When the reaction of RhCl3 with Si2H6 to form Rh(SiH3)Cl2 and SiH3Cl in the gas phase is calculated with PBE0-D3(BJ)//ωB97X-D3(BJ) (remark: not checked against measurements; a ground state's spin is unsure), the ΔH of reaction at 298 K is -177.8 kJ/mol.

We ran r2SCAN-D4//PBE0-D3(BJ) on the gas-phase reaction Si(OEt)4 + H2O → Si(OH)(OEt)3 + EtOH (remark: not checked against measurements) and found that its enthalpy change of the reaction at 298 K is 4.6 kJ/mol.

When the gas-phase reaction Zr(MeCp)2Me(OMe) + HF → Zr(MeCp)2F(OMe) + CH4 is calculated with PBE0-D3(BJ) (remark: not checked against measurements), the enthalpy change of the reaction at 298 K is -202.1 kJ/mol and the ΔrS(298 K, 1 bar) is 2 J/(mol K).

When gas-phase SiH4 activation by MoI4 through oxidative addition to yield MoH(SiH3)I4 is calculated with CCSD(T)//ωB97X-D3(BJ) (remark: the same calculation in ωB97M-V missed its lab check on transition metals' reaction enthalpies; a species has a lower, rearranged form), the ΔH of reaction at 298 K is 126.3 kJ/mol.

When the gas-phase reaction SiI3OCH(CH2N(CH3)2)(CH3) → SiI3OC(CH2)(CH3) + HN(CH3)2 is calculated with r2SCAN+rVV10//PBE0-D3(BJ) (remark: not checked against measurements), the molar reaction enthalpy at 298 K is 78.1 kJ/mol.

We ran r2SCAN-D4//ωB97X-D3(BJ) on the gas-phase reaction HfCpCl3 + SiH3OH → Hf(OSiH3)Cl3 + CpH (second reactant: a molecular model of a lone silanol, in its smallest model; surface modeled: silica) (remark: not checked against measurements) and found that its ΔH of reaction at 298 K is -1.9 kJ/mol.

When gas-phase protolytic ligand exchange between MoCl5 and (CH3)3CNH2 forming Mo((CH3)3CNH)Cl4 and HCl is calculated with PW6B95-D3(BJ)//ωB97X-D3(BJ) (remark: the same calculation in ωB97M-V missed its lab check on transition metals' reaction enthalpies), the ΔH of reaction at 298 K is -32.5 kJ/mol.

When the gas-phase oxidative addition WCp2 + CH4 → WH(CH3)Cp2 is calculated with PW6B95-D3(BJ)//ωB97X-D3(BJ) (remark: the same calculation in ωB97M-V missed its lab check on transition metals' reaction enthalpies; strong spin-orbit coupling is left out), the ΔH of reaction at 298 K is -78.8 kJ/mol.

We ran r2SCAN-D4//PBE0-D3(BJ) on the gas-phase reaction Ir(EtCp)(cod) + NH3 → Ir(NH2)(cod) + EtCpH (cod: 1,5-cyclooctadiene) (remark: not checked against measurements; a species has a lower, rearranged form) and found that its enthalpy change of the reaction at 298 K is 211.7 kJ/mol.

We ran PBE0-D3(BJ) on the gas-phase reaction RuF3 → RuF2 + F (remark: not checked against measurements; spin-orbit coupling is treated only roughly) and found that its molar reaction enthalpy at 298 K is 310.9 kJ/mol and its entropy change of the reaction at 298 K and 1 bar is 107 J/(mol K).

When the gas-phase reaction Al(acac)Cl2 → Al(CH3C(O)CHC(CH2)O)Cl + HCl (acac: acetylacetonate) is calculated with r2SCAN+rVV10//PBE0-D3(BJ) (remark: not checked against measurements), the molar reaction enthalpy at 298 K is 309.8 kJ/mol.

When the gas-phase silylation Rh(CH2CHCH2)3 + SiHCl3 → Rh(CH2CHCH2)2(SiCl3) + CH3CHCH2 is calculated with r2SCAN-D4//ωB97X-D3(BJ) (remark: not checked against measurements), the ΔH of reaction at 298 K is -71.4 kJ/mol.

When the gas-phase ligand exchange Hf(CH3O)4 + AlH3 → HfH(CH3O)3 + AlH2(CH3O) is calculated with CCSD(T)//ωB97X-D3(BJ) (remark: not checked against measurements), the ΔH of reaction at 298 K is 24.9 kJ/mol.

When the gas-phase reaction Al(CH3CH(CH2)CH3)2F → Al(CH3CH(CH2)CH3)F + CH3CH(CH2)CH3 is calculated with optB88-vdW//PBE0-D3(BJ) (remark: not checked against measurements), the molar reaction enthalpy at 298 K is 304.1 kJ/mol.

We ran r2SCAN-D4//PBE0-D3(BJ) on the gas-phase reaction RhI3 + H2 → RhHI2 + HI (remark: not checked against measurements; a ground state's spin is unsure) and found that its enthalpy change of the reaction at 298 K is 63.4 kJ/mol.

When the gas-phase reaction Al(CH3)F2 → Al(CH3)F + F is calculated with ωB97M(2)//PBE0-D3(BJ) (remark: not checked against measurements), the molar reaction enthalpy at 298 K is 656.1 kJ/mol.

When the ligand redistribution MoO2Br2(g) + AlH(CH3)2(g) → MoH(O)2Br(g) + Al(CH3)2Br(g) is calculated with r2SCAN-D4//ωB97X-D3(BJ) (remark: not checked against measurements), the ΔH of reaction at 298 K is -29.7 kJ/mol.

When the gas-phase reaction CH3CHNH → CH3CHN + H is calculated with optB88-vdW//PBE0-D3(BJ), the molar reaction enthalpy at 298 K is 368.7 kJ/mol.

We ran ωB97M(2)//PBE0-D3(BJ) on the gas-phase reaction RuH2(PF3)4 → Ru(PF3)4 + H2 (remark: not checked against measurements) and found that its molar reaction enthalpy at 298 K is 163.5 kJ/mol.

When the ligand redistribution NbF5(g) + SiH2Cl2(g) → NbClF4(g) + SiH2ClF(g) is calculated with r2SCAN-D4//ωB97X-D3(BJ) (remark: not checked against measurements), the ΔH of reaction at 298 K is -16.3 kJ/mol.

When the gas-phase reaction ScCl3 → ScCl2 + Cl is calculated with ωB97M-V//PBE0-D3(BJ) (remark: not checked against measurements), the molar reaction enthalpy at 298 K is 490.5 kJ/mol.

We ran ωB97M-V//ωB97X-D3(BJ) on the protonolysis reaction NbCl5(g) + HI(g) → NbCl4I(g) + HCl(g) (remark: this method missed its lab check on transition metals' reaction enthalpies) and found that its ΔH of reaction at 298 K is 10.4 kJ/mol, its free enthalpy of reaction ΔrG at 100 °C and 1 bar is 7.9 kJ/mol, its free enthalpy of reaction ΔrG at 200 °C and 1 bar is 7.4 kJ/mol, its free enthalpy of reaction ΔrG at 300 °C and 1 bar is 6.9 kJ/mol and its free enthalpy of reaction ΔrG at 400 °C and 1 bar is 6.4 kJ/mol.

When the gas-phase reaction ScCp3 → ScCp2 + Cp is calculated with ωB97M-V//PBE0-D3(BJ) (remark: not checked against measurements), the molar reaction enthalpy at 298 K is 296.9 kJ/mol.

When the gas-phase ligand exchange PtCl2(CO)2 + Al(CH3)3 → Pt(CH3)Cl(CO)2 + Al(CH3)2Cl is calculated with CCSD(T)//ωB97X-D3(BJ) (remark: not checked against measurements), the ΔH of reaction at 298 K is -114.8 kJ/mol.